{"compound": "GaScO3", "space_group": "Cm", "system": "+5.4% shear strain between [001] and [010]", "method": "DFT (PBEsol)", "mean NN distance [Å]": 1.933, "shortest O–X distance (X in the first shell) [Å]": 1.858, "longest O–neighbour distance in the first coordination sphere [Å]": 2.164}
{"compound": "AlB5P6", "space_group": "Amm2", "system": "at 3 GPa", "method": "PBE+D3(BJ)", "longest B–neighbour distance in the first coordination sphere [Å]": 1.933, "ΔV/V [%]": -7.658}